DFT results

* PtTc3 in P6_3/mmc, hexagonal: r²SCAN ε2^inter(0.5 eV) 45, ε2^inter(0.75 eV) 57, ε2^inter(1 eV) 55, ε2^inter(1.25 eV) 39, ε2^inter(1.5 eV) 41, ε2^inter(2 eV) 45
* Ag2RhMg6 in P-3m1, trigonal: r²SCAN ε2^inter(3 eV) 6.7, ε2^inter(5 eV) 2.5
* Ti6TaAl5 in Cmmm: r²SCAN ε2^inter(0.5 eV) 49, ε2^inter(0.75 eV) 42, ε2^inter(1 eV) 32, ε2^inter(1.25 eV) 34, ε2^inter(1.5 eV) 34, ε2^inter(2 eV) 28
* GaPt5Ti in P4/mmm, tetragonal: r²SCAN ε2^inter(3 eV) 25, ε2^inter(5 eV) 6.6
* Ru5ZrSc4 in P4/mmm, tetragonal: r²SCAN ε2^inter(3 eV) 14, ε2^inter(5 eV) 11
* PdCo2Te4 in Fd-3m, cubic: r²SCAN ε2^inter(0.5 eV) 43, ε2^inter(0.75 eV) 39, ε2^inter(1 eV) 21, ε2^inter(1.25 eV) 14, ε2^inter(1.5 eV) 18, ε2^inter(2 eV) 18
* Sc2Ni3Si5 in Ibam: r²SCAN ε2^inter(3 eV) 17, ε2^inter(5 eV) 10
* Ga3Er in Pm-3m, cubic: r²SCAN ε2^inter(0.5 eV) 61, ε2^inter(0.75 eV) 25, ε2^inter(1 eV) 17, ε2^inter(1.25 eV) 31, ε2^inter(1.5 eV) 43, ε2^inter(2 eV) 33
* SnAgSrBa in F-43m, cubic: r²SCAN ε2^inter(3 eV) 7.5, ε2^inter(5 eV) 5.6
* La2Pd3AuGe4 in P-4m2: r²SCAN ε2^inter(3 eV) 8.0, ε2^inter(5 eV) 7.5
* Mn2NiO6 in P-31m, trigonal: r²SCAN+U ε2^inter(3 eV) 4.4, ε2^inter(5 eV) 9.2
* InAu2Mg8 in C2/m, monoclinic: r²SCAN ε2^inter(0.5 eV) 117, ε2^inter(0.75 eV) 74, ε2^inter(1 eV) 48, ε2^inter(1.25 eV) 41, ε2^inter(1.5 eV) 32, ε2^inter(2 eV) 15
* Pd4Si in Cmmm, orthorhombic: r²SCAN ε2^inter(0.5 eV) 74, ε2^inter(0.75 eV) 25, ε2^inter(1 eV) 22, ε2^inter(1.25 eV) 23, ε2^inter(1.5 eV) 21, ε2^inter(2 eV) 15
* Sc3OsC4 in C2/m: r²SCAN ε2^inter(3 eV) 14, ε2^inter(5 eV) 7.9
* AlGa4Pd3Ca2 in P-4m2, tetragonal: r²SCAN ε2^inter(0.5 eV) 101, ε2^inter(0.75 eV) 55, ε2^inter(1 eV) 37, ε2^inter(1.25 eV) 23, ε2^inter(1.5 eV) 18, ε2^inter(2 eV) 8.1
* Zn3AgTi8 in P4/mmm, tetragonal: r²SCAN ε2^inter(0.5 eV) 31, ε2^inter(0.75 eV) 21, ε2^inter(1 eV) 32, ε2^inter(1.25 eV) 31, ε2^inter(1.5 eV) 33, ε2^inter(2 eV) 31
* Pd4Se in Fdd2: r²SCAN ε2^inter(0.5 eV) 87, ε2^inter(0.75 eV) 68, ε2^inter(1 eV) 47, ε2^inter(1.25 eV) 36, ε2^inter(1.5 eV) 30, ε2^inter(2 eV) 19
* Cu2SrSeS in Cmcm, orthorhombic: r²SCAN ε2^inter(3 eV) 4.4, ε2^inter(5 eV) 6.6
* B2 ScRh in Pm-3m: r²SCAN ε2^inter(3 eV) 5.9, ε2^inter(5 eV) 13
* SrP2 in P2_1/m, monoclinic: r²SCAN ε2^inter(0.5 eV) 21, ε2^inter(0.75 eV) 16, ε2^inter(1 eV) 11, ε2^inter(1.25 eV) 7.3, ε2^inter(1.5 eV) 5.3, ε2^inter(2 eV) 4.7
* In2Pt7Sr3 in R-3m, rhombohedral: r²SCAN ε2^inter(0.5 eV) 61, ε2^inter(0.75 eV) 55, ε2^inter(1 eV) 51, ε2^inter(1.25 eV) 35, ε2^inter(1.5 eV) 22, ε2^inter(2 eV) 18
* Au3Pt in R-3m, rhombohedral: r²SCAN ε2^inter(0.5 eV) 85, ε2^inter(0.75 eV) 35, ε2^inter(1 eV) 19, ε2^inter(1.25 eV) 16, ε2^inter(1.5 eV) 14, ε2^inter(2 eV) 14
* Ca2Cu2In in Cmmm: r²SCAN ε2^inter(0.5 eV) 54, ε2^inter(0.75 eV) 26, ε2^inter(1 eV) 20, ε2^inter(1.25 eV) 13, ε2^inter(1.5 eV) 15, ε2^inter(2 eV) 8.1
* AlCu4Sc in F-43m, cubic: r²SCAN ε2^inter(0.5 eV) 2.4, ε2^inter(0.75 eV) 31, ε2^inter(1 eV) 55, ε2^inter(1.25 eV) 105, ε2^inter(1.5 eV) 74, ε2^inter(2 eV) 23
* neodymium ditelluride in P4/nmm, tetragonal: r²SCAN+rVV10 ε2^inter(3 eV) 9.4, ε2^inter(5 eV) 12
* La3Ag3Al8 in Immm: r²SCAN ε2^inter(3 eV) 14, ε2^inter(5 eV) 6.7
* L12 GaPu3: r²SCAN ε2^inter(0.5 eV) 34, ε2^inter(0.75 eV) 47, ε2^inter(1 eV) 43, ε2^inter(1.25 eV) 39, ε2^inter(1.5 eV) 35, ε2^inter(2 eV) 29
* In2GaSn in P4/mmm: r²SCAN ε2^inter(3 eV) 6.0, ε2^inter(5 eV) 1.3
* RhIr3Ga4 in P4/mmm: r²SCAN ε2^inter(3 eV) 13, ε2^inter(5 eV) 6.1
* CaYZn3 in Cmcm: r²SCAN ε2^inter(3 eV) 3.9, ε2^inter(5 eV) 6.7
* In2Pd2MgLi2 in R-3m, rhombohedral: r²SCAN ε2^inter(3 eV) 6.5, ε2^inter(5 eV) 4.4
* ordered CuSe0.5S1.5 in Pm, monoclinic: r²SCAN ε2^inter(0.5 eV) 16, ε2^inter(0.75 eV) 16, ε2^inter(1 eV) 9.8, ε2^inter(1.25 eV) 5.5, ε2^inter(1.5 eV) 4.0, ε2^inter(2 eV) 1.7